According to DFT (r2SCAN), Co at the Nb position (Co$_\text{Nb}$) in Nb$_3$Rh (space group Pm-3n, no. 223) (substitution level 1/24) has an energy of substitution of 1.10 eV.
According to DFT (PBEsol), a (100) film of YMnSiN (about 7 Å thick (on the ordered crystal's own axes), with Co for the outermost Mn) has a mean nearest-neighbour distance of 2.030 Å, a vertical distance between the top and bottom atoms of 5.860 Å and a nearest-neighbor distance between a substituted site and the rest of the film of 2.276 Å.
According to r2SCAN+D3(BJ)-ATM, Tl at the Zn position (Tl$_\text{Zn}$) in AlGaS$_4$Zn (space group I-4, no. 82) (substitution level 1/5) has a total spin magnetic moment of the cell of 1 Bohr magnetons and a largest local magnetic moment (spin contribution) of 0.218 Bohr magnetons.
According to hybrid DFT (HSE06), H substituting for O (next to 2 Sc and 1 Ta) in wolframite-type ScTaO4 (space group P2/c) (1 in 16) has a computed maximum bandgap in the neighbourhood of the Fermi energy of 3.897 eV, a computed HOMO-LUMO gap of 1.577 eV and a total spin magnetic moment of the cell of 1 Bohr magnetons.
At the SOGGA level, In at the Ge position (In$_\text{Ge}$) (site 1 of 3) in Cu$_3$GaGe$_4$La$_2$ (space group P-4m2, no. 115) (substitution level 1/16) (remark: doubtful: it includes the strain energy of another functional's geometry) shows an energy of substitution of 0.55 eV.
At the r2SCAN+D3(BJ) level, Sn at the Sb position (Sn$_\text{Sb}$) in CNb$_2$Sb (space group R-3m, no. 166) (substitution level 1/13) shows a mean density of states in a window of roughly ±0.4 eV centred on E$_F$ of 0.616 states/eV per atom.
According to HSEsol, the (110) surface of Zr4CN3 (space group P4/mmm) (4.6 Å film) (remark: doubtful: it includes the strain energy of another functional's geometry) has a surface energy of 1.86 J m⁻².
According to DFT (PBEsol), MoSiV(10-10) surface (space group P-62m, no. 189) (slab thickness = 17.2 Å) has a work function of 4.66 eV.
At the hybrid DFT (HSE06) level, Ag$_6$Al(0001) surface (space group R-3, no. 148) (slab thickness = 11.6 Å) (remark: doubtful: it includes the strain energy of another functional's geometry) shows a surface energy of 0.86 J m⁻².
According to hybrid DFT (HSE06), Cu substituting for W in WAl5 (space group P6322) (1 in 6) has a mean density of states in a window of roughly ±0.4 eV centred on E$_F$ of 0.226 states/eV per atom.
At the hybrid DFT (HSE06) level, Al at the vanadium position (Al$_\text{V}$) in wolframite-type InO$_4$V (substitution level 1/4) shows a computed HOMO-LUMO gap of 1.739 eV, a total spin magnetic moment of the cell of 2 Bohr magnetons and a largest local magnetic moment (spin contribution) of 0.818 Bohr magnetons.
According to vdW-DF3-opt2, Rh$_2$Zn (space group I4/mmm, no. 139) has a mean density of states in a window of roughly ±0.2 eV centred on E$_F$ of 1.270 states/eV per atom and an average v$_F$ of 2.867 10⁵ m/s.
At the r2SCAN+D3(BJ) level, Ga at the Si position (Ga$_\text{Si}$) in SiSn$_3$Zr$_5$ (space group P6$_3$/mcm, no. 193) (substitution level 1/4) shows an energy of substitution of 0.42 eV.
According to hybrid DFT (HSE06), Ge at the Ga position (Ge$_\text{Ga}$) (9-fold site) in Ag$_6$CaGa$_4$ (space group P-6m2, no. 187) (substitution level 1/12) has an energy of substitution of 0.50 eV.
At the DFT (r2SCAN) level, NbSn$_2$(100) surface (space group I4/mcm, no. 140) (slab thickness = 10.3 Å) shows a surface energy of 1.64 J m⁻².
At the DFT-LDA level, neutral Ca on the Ir site (Ca$_\text{Ir}$) in BCa$_3$Ir$_2$ (space group C2/c, no. 15) (24-atom simulation cell, with respect to the elemental phases) (remark: doubtful: it includes the strain energy of another functional's geometry) shows an energy of formation of 2.05 eV.
According to r2SCAN+D4, a neutral K vacancy (V$_\text{K}$) in CuKS (space group P6$_3$/mmc, no. 194) (24-atom host supercell) (remark: doubtful) has a total spin magnetic moment of the cell of 0.500 Bohr magnetons and a largest local magnetic moment (spin contribution) of 0.038 Bohr magnetons.
According to HSE06+D3(BJ), Cu$_2$O$_4$S$_2$Sb$_2$Y (space group I4/mmm, no. 139) has a mean density of states in a window of roughly ±0.4 eV centred on E$_F$ of 0.196 states/eV per atom.
At the PBEsol+D3(BJ)-ATM level, neutral Bi on the U site (Bi$_\text{U}$) in BiTeU (space group P4/nmm, no. 129) (24-atom host supercell) shows a mean density of states in a window of roughly ±0.4 eV centred on E$_F$ of 2.047 states/eV per atom, a spin polarization around the Fermi energy of 84.71 %, a total spin magnetic moment of the cell of 18.11 Bohr magnetons and a largest local magnetic moment (spin contribution) of 2.413 Bohr magnetons.
According to SevenNet-0 (machine-learned potential), MoNb$_2$W (space group F-43m, no. 216) has a V/N of 17.0 A^3/atom.
According to DFT (r2SCAN), neutral Ti on the Ag site (Ti$_\text{Ag}$) in Ag$_2$Ti$_3$ (space group I4/mmm, no. 139) (25-atom host supercell) has an average outward displacement of the defect's nearest neighbors of -0.012 Å and a maximum change in position of a host atom of 0.159 Å.
At the r2SCAN+rVV10 level, AlMgNiRu(110) surface (space group F-43m, no. 216) (slab thickness = 8.4 Å) shows a work function of 4.40 eV.
According to SG4, Al$_4$NiRh$_2$Ru(110) surface (space group P4mm, no. 99) (slab thickness = 10.5 Å) (remark: doubtful: it includes the strain energy of another functional's geometry) has a surface energy of 2.25 J m⁻².
According to DFT (r2SCAN), neutral interstitial As (As$_\text{i}$) in AsGa$_4$P$_3$ (space group Pm, no. 6) (32-atom simulation cell, with respect to the elemental phases) has an energy of formation of 4.25 eV.